LiSnAsF6 (P3) / r2SCAN+rVV10 / ΔHf -2.51 eV atom⁻¹
SrIr2 (P63/mmc) / r²SCAN / reflectance at a wavelength of 450 nm 59 % / reflectance at a wavelength of 550 nm 62 % / reflectance at a wavelength of 633 nm 62 % / reflectance at a wavelength of 650 nm 62 %
Gd3La13O24 (P1, No. 1) / r²SCAN / C44 47.6 GPa / C55 41.8 GPa / C66 41.1 GPa / C14 -0.4 GPa / C15 -0.5 GPa / C16 -0.2 GPa
AuRhCa2N (P4/mmm, No. 123) / r²SCAN / ΔHf -0.81 eV atom⁻¹
IrCoTe4 (P2/m, No. 10) / r2SCAN+rVV10 (remark: metallic, and in good metals electrons carry most of the heat) / Pugh's ratio B/G 2.36 / longitudinal wave velocity 3.15 km s⁻¹ / transverse sound velocity 1.64 km s⁻¹ / Debye velocity 1.83 km s⁻¹ / Debye characteristic temperature 191 K / minimum lattice thermal conductivity κ_min 0.44 W m-1 K-1
Bi3IrO7 (P-1) / r²SCAN / Bi 6s partial density of states at the Fermi level per eV per Bi atom 0.022 / Bi 6p partial density of states at the Fermi level per eV per Bi atom 0.024 / Ir 5d partial density of states at the Fermi level per eV per Ir atom 0.43 / O 2p partial density of states at the Fermi level per eV per O atom 0.071
Ba6Ge2NF (P21/c, No. 14) / r2SCAN+rVV10 shifted to the HSE06 gap / zero-frequency electronic refractive index 3.65 / electronic contribution to the dielectric constant 13.3 / RI at 589 nm 3.27 / birefringence in the long-wavelength limit 0.079 / birefringence at 589 nm 0.242 / photon energy hν at the 1 per micron onset of direct absorption 0.86 eV
NpAlLaO6 (P-31c, No. 163) / r²SCAN / average volume per atom 13.9 Å³ per atom
SnPt2Ca2 (C2/c, No. 15) / r²SCAN / ε2 at 3 eV excluding the intraband (Drude) term 9.9 / ε2 at 5 eV excluding the intraband (Drude) term 6.9
NaCl-type dysprosium arsenide / r²SCAN / ε2 at 3 eV excluding the intraband (Drude) term 9.3 / ε2 at 5 eV excluding the intraband (Drude) term 9.5
C26H22N2O10S2 (P-1) / r2SCAN+rVV10 / average C Bader charge 0.18 e / average H Bader charge 0.21 e / average O Bader charge -1.34 e / average N Bader charge -1.38 e / average S Bader charge 3.40 e
CrNpF6 (R-3) / r2SCAN+U / me* (DOS) 5.0 mₑ / effective density of states at the conduction band edge at room temperature 2.8e+20 cm^-3 / energy distance to the next-lowest conduction band with the same spin orientation 0.00 eV / energy of the opposite-spin conduction band minimum above the CBM 1.11 eV / effective mass of holes 29 mₑ / effective hole mass for density of states calculations 21 mₑ